PBEsol on HSE06 geometries predicts that the C–Mg complex (C_O–Mg_Zr) in monoclinic ZrO2 (charge -1, spin 1/2, on the O site with 3 Zr at a mean 2.09 Å, about C1 symmetry, nucleus: O with 4 Zr at 2.05 to 2.28 Å, 2.59 Å from the atom with the most spin) (remark: this charge is never the stable one) has a ¹⁷O isotropic hyperfine coupling constant of -11.4 MHz, a ¹⁷O dipolar hyperfine coupling T (A∥ = a_iso + 2T) of -3.33 MHz, an e²qQ/h for ¹⁷O of -1.03 MHz and a Voronoi spin population of the atom of 0.023 electrons.

LAK with a full core hole on r2SCAN geometries predicts that an O atom (neighbours In at 2.00 Å (which has 5 O), In at 2.07 Å (6 O), In at 2.09 Å (5 O)) in amorphous InGaZnO4 of low density (4.75 g/cm³) (defect-free, quenched sample 5, 1 eV broadening, energy scale calibrated to ZnO's measured peak) (remark: not checked against measurements; a learned potential made the glass) has a X-ray absorption cross-section σ at O K-edge peak 1 of 2 of 0.89 Mb and an oxygen K-edge photoabsorption cross section at peak 2 of 2 of 0.63 Mb.

DD-PBE0 on HSE06 geometries gives Zr on La's site next to a vacancy of O in hexagonal La2O3 in P-3m1 (charge -2, spin 3/2, on the O site with 4 La at a mean 2.39 Å, about C3v symmetry, nucleus: La with 7 O at 2.39 to 2.79 Å, 3.87 Å from the atom with the most spin, mean of 3 alike) (remark: hardly checked against measurements for such a metal; the orbital term is left out, and may be large; the isotropic part lacks core polarization) a ¹³⁹La isotropic hyperfine coupling constant of 1.32 MHz and a lanthanum-139 axial hyperfine parameter b (with A∥ = a + 2b) of 0.67 MHz.

harmonic transition-state theory on RPBE//rev-vdW-DF2 gives SiF2CH3(ads) → SiFCH3(ads) + F(ads) on HfSi(210) (Si termination, b < c < a setting) a base-10 logarithm of the forward reaction rate constant in s⁻¹ at 200 °C of 11.0, a base-10 logarithm of the forward reaction rate constant in s⁻¹ at 300 °C of 11.4, a base-10 logarithm of the forward reaction rate constant in s⁻¹ at 400 °C of 11.6 and a 300 °C reverse rate constant per site at unit coverages, log10(k/s⁻¹) of 8.5.

PBEsol gives Si2N2O in Cmc21 (sinoite structure, axes c < b < a, in shear on (100) along [001], other stresses relaxed) (remark: not checked against measurements) an engineering shear strain γ at the ideal shear strength of 30.3 %.

r²SCAN predicts that the Sc–H complex (Sc_Si–H_i) in 4H-SiC (4H polytype, charge 0, on the Si site with 4 C at 1.88 to 1.89 Å, atom: Sc with 4 C at 2.10 to 2.16 Å, part of the defect) has a ground-state Bader charge of Sc of 1.73 e.

r2SCAN+rVV10 predicts that wurtzite GaN co-doped with Mg (6.25% of cation sites) and W (2.08% of cation sites) (stress-free, single Ga44Mg3WN48 special quasirandom structure, lowest-barrier path found without constraints for polarization reversal in 48 formula units) has a transition-state cell volume normalised by the number of cation sites of 23.45 Å^3, a saddle-point c/a ratio of 1.642 and a calculated bandgap energy (at the transition state) of 1.87 eV.

DD-r2SCAN predicts that Au on Si's site next to interstitial F in diamond cubic Si in Fd-3m (in its lowest form at each charge) has a lowest principal elastic dipole moment at charge +1 and E_F = E_v (positive sign: defect expands the lattice) of 0.9 eV, a second-largest principal value of the elastic dipole tensor P_ij at q = +1 with the Fermi level at the valence band edge (positive sign for expansion) of 7.7 eV and a largest principal elastic dipole component, q = +1, Fermi level referenced to and set at the VBM (positive sign for lattice dilation) of 19.1 eV.

rev-vdW-DF2 predicts that Ir(CH2CHCH2)(CO)3* on O-precovered Ir(111), 7.4 O nm⁻² (simulation cell of 1.61 nm² in the surface plane) (remark: this method missed its lab check on clean surfaces; a ligand is bound by another atom than usual; an adsorbed state may be short-lived) has an E_ad (negative = bound) of -2.58 eV.

HSE06-D3(BJ)//r2SCAN+rVV10 predicts that the reaction Co(CO)3(NO) → Co(CO)2(NO)* + CO (neutral ligand's displacement) on hydroxylated monoclinic HfO2(-111) with 2.3×10¹⁴ cm⁻² terminal and 2.3×10¹⁴ cm⁻² bridging OH groups (1.31 nm² slab cell) (remark: not checked against measurements; a more strongly bound state lies off this path; its electronic state is in doubt) has a binding energy before reaction (negative if bound) of -0.78 eV.

r2SCAN+rVV10 gives the reaction H(g) + F* → HF(g) (abstraction by a radical) at a surface C atom on otherwise H-passivated diamond(001)-2×1 (H on an adjacent C, 1.01 nm² surface cell) (remark: not checked against measurements) a binding energy before reaction (negative if bound) of -0.07 eV, a reaction energy ΔE, separated reactants → separated products of -0.73 eV, an energy of reaction from isolated reactants to adsorbed products, before any product desorbs of -1.23 eV and an energy needed to release the adsorbed product into the gas phase of 0.49 eV.

DLPNO-CCSD(T)/CBS//B3LYP-D4 plus ωB97M-V/SMD solvation gives the aqueous cleavage of the Si-O bond of Si(OH)2-O in the ring Si(OH)2O(SiH2O) (a cluster model of strained SiO2) by HO2⁻ (keeping its O-O bond) (3 further explicit waters, etchant at 1 mol/L, associative path) (remark: this method missed its lab check) a Gibbs energy change ΔG for forming the prereaction complex from the separated reactants at 25 °C of -22.2 kJ mol⁻¹, a Gibbs free energy of the first transition state (Si-O bond formation) relative to the separated reactants at 25 °C of 17.3 kJ mol⁻¹, a ΔG(INT) vs. separated reactants (adduct, 25 °C) of -49.9 kJ mol⁻¹, a Gibbs energy at 25 °C of the second transition state, where the silicon–oxygen bond breaks, referenced to infinitely separated reactants of -45.8 kJ mol⁻¹ and a G_rel of the product complex (25 °C, reference: infinitely separated reactants) of -93.9 kJ mol⁻¹.

HSE06 predicts that substitutional C on the Si site near the SiO2/4H-SiC(11-20) interface (4-coordinated site (all O) in amorphous SiO2, 2.1 Å away from interface 2) (remark: one site in one model; not converged with the cell's size; this method missed its lab check) has a thermodynamic charge-state transition energy (+2/+1) measured from the valence band top of 4H-SiC of 0.48 eV, a (+2/+1) level below E_C of 4H-SiC of 2.65 eV, an E(+2/+1) − E_V, with E_V of amorphous SiO2 of 2.64 eV and an E_c − E(+2/+1), amorphous SiO2 of 4.84 eV.

r²SCAN predicts that the P–Be complex (P_N–Be_i) in wurtzite GaN in P63mc (charge +2, Cs symmetry, local vibrational mode: the 3rd highest of 6, mostly of atoms other than the defect's Be, in a phonon gap) has a fraction of the mode's kinetic energy on an N atom 1.70 Å from the defect's Be (largest fraction among 3 such atoms) of 0.35, a fractional contribution to the mode's kinetic energy from the 2nd largest contributor of 3 nitrogen atoms 1.70 Å from the defect's beryllium of 0.34 and a mode kinetic energy fraction on N at 1.70 Å from the defect Be atom (3rd highest value among 3 such neighbors) of 0.17.

DD-RSH-CAM predicts that a C dopant on an O site in Dy2O3 in Ia-3 (remark: an unsure finite-size correction; the host's gap may be too wide; 4f levels left out) has a charge-state transition level (6+/4+) referenced to the VBM of 2.43 eV and a charge-state transition level (6+/4+) under the CBM of 4.29 eV.

PBEsol gives the band of the Si-O stretch of OH bonded to Si (mixed with the motion of the slab's own bonds; the higher in wavenumber of 2 such; 2 modes per cell) at the reacting site before the step O-HfCl3* + glycol → O-HfCl2(OCH2CH2OH)* + HCl (earlier: HfCl4 binds at O-H and loses Cl as HCl) on α-cristobalite SiO2(101) surface with 4.9 single silanol groups per nm² (lateral cell size 1.6 nm²) (remark: not checked against measurements; rough, from few k-points) an IR intensity per cell summed over both in-plane directions of 130 km/mol.

r²SCAN gives a Ga atom (neighbours O at 1.86, 1.89, 1.93 and 2.17 Å; H at 1.65 Å; nearest metal Ga at 3.16 Å; 1.65 Å from the defect) at an O vacancy holding one H (charge 0; as H on metal; the missing O was bonded to 2 In and 2 Ga; nearest metals Ga at 2.0 Å, Ga at 2.0 Å, In at 2.5 Å, In at 2.5 Å and In at 3.5 Å) in amorphous In-Ga-Zn oxide (In:Ga:Zn = 2:3:1) (remark: not checked against measurements; a learned potential made the glass; this method's Ga and In couplings were 30 to 70% too small in two measured radicals; the isotropic part lacks core polarization; this form is never the stable one in HSE06) a ⁶⁹Ga isotropic HFC constant of 302 MHz, a ⁶⁹Ga hyperfine tensor eigenvalue closest to zero of 288 MHz, a principal ⁶⁹Ga HFCC (middle in magnitude) of 289 MHz and a ⁶⁹Ga hyperfine tensor eigenvalue of greatest magnitude of 329 MHz.

r2SCAN+rVV10 predicts that the reaction Al-O + H2 → Al-H + H-O of one molecule with one Al-O bond in a-LaAlO3 (at one 1.71 Å bond selected for low product energy, attacked Al coordinated by 4 O, leaving O by 1 Al and 2 La, its other bonds at 128° and 130° to the breaking bond) (remark: this method missed its lab check on reaction energies; a learned potential made the glass; other bonds change too; the search is unsure in glasses with a metal; the molecule splits at another bond first; the attacked bond doesn't fully break) has a Gibbs free energy of reaction at 25 °C with each gas at 1 bar of 0.53 eV, a Gibbs free energy of reaction at 400 °C with each gas at 1 bar of 1.05 eV and a Gibbs free energy of reaction at 900 °C with each gas at 1 bar of 1.75 eV.

r²SCAN gives an O atom (bonded to 4 In at 2.16 to 2.24 Å) in amorphous In2O3 (defect-free, quenched sample 5) (remark: such values missed their lab check; a learned potential made the glass) a ¹⁷O C_Q of 2.05 MHz and an asymmetry η_Q of the quadrupole coupling tensor of 0.60.

r2SCAN ΔSCF on r2SCAN+rVV10 geometries predicts that a Se atom (in HSe; bonded to H, and to 2 Ta of the surface) of reacted H2Se (split into HSe (on Ta) and H (on N)) on structurally distorted (100)-oriented cubic TaN with a bare surface (adsorbed at a surface density of 0.65 × 10¹⁴ per cm²) (remark: not checked against measurements; the thin slab distorts; the surface is metastable, as it has a lower form; the slab is probably too thin, so it may be 0.4 eV off; other products may be lower) has a Se 3d5/2 BE shift from Se with 2 bonded H neighbors in H2Se vapor (WF of the adsorbate-free surface added) of -4.38 eV, a Se 3d5/2 binding-energy shift excluding final-state relaxation, with the pre-adsorption surface work function added (reference: Se bonded to 2 H in gas-phase H2Se) of -1.01 eV and a final-state (FS) term of the Se 3d5/2 CLS (ref. Se bound to 2 H in H2Se gas, adsorbate-free surface WF added) of -3.37 eV.

r²SCAN gives (V_N + H) near the interface of polar-oriented GaN with overlying Si3N4 (interface 1 between GaN (Ga face, (0001)) and amorphous Si3N4, 5.1 Å into the Si3N4) (remark: one site in one model; includes a wider rearrangement of the stack; its rebonding leaves an atom further out short of a bond; the passivant doesn't stay bonded at the defect; its depth differs with its charge; not checked against measurements) an E_bind(H) (relative to the isolated atom, ε_F at the VBM of GaN, positive if exothermic) of 3.99 eV.

r²SCAN gives an O atom (bonded to 2 Ga and 1 Zn; 2.58 Å from the defect) at an O vacancy with one H 2.6 Å away (charge -1; as H on metal; the missing O was bonded to 3 Ga; the metals nearest to the vacant site are Ga at 1.4 Å, Ga at 1.6 Å, Ga at 2.2 Å, Ga at 3.4 Å and Zn at 3.4 Å) in amorphous Ga-Zn oxide (Ga:Zn = 2:1) (remark: not checked against measurements; a learned potential made the glass; metals trap two of the electrons; without the cell's charged background, about 0.2 eV higher per unit of positive charge; with the core hole its sign may differ) an initial-state O 1s core-level shift (CLS) from the mean O binding energy in the defect-free film of -0.22 eV and an initial-state O 1s core-level binding energy shift relative to the same atom in the defect-free structure of -0.92 eV.

RPBE on r2SCAN+rVV10 geometries gives a short-circuited TiB2(0001)/Zn0.67Mg0.33O(0001)/TiB2(0001) capacitor with a wurtzite film and Ti-terminated electrodes (8-cation-plane film, minority cations ordered in zigzag chains, AlB2-prototype TiB2 strained to the film's in-plane lattice, single domain) (remark: the same calculation in r2SCAN+rVV10 missed its lab check; the electrode is strained by up to 7.3%; an interface reacted; carriers spilled into the film in r2SCAN+rVV10, so barriers and fields reflect a pinned band edge, not the interface; includes any change in the interface's bonding) an electron barrier change ΔΦ_n upon polarization switching (away from the electrode minus toward it) of -1.51 eV.

RPBE predicts that CdTe in F-43m (strained along the (100) plane normal, no lateral cell relaxation) (remark: past the first instability in r2SCAN) has a true tensile stress σ at ε = 27% of 7.41 GPa, a true tensile stress σ at ε = 30% of 7.81 GPa, a true tensile stress σ at ε = 33% of 8.13 GPa, a true tensile stress σ at ε = 36% of 8.39 GPa, a true tensile stress σ at ε = 39% of 8.58 GPa and a true tensile stress σ at ε = 42% of 8.70 GPa.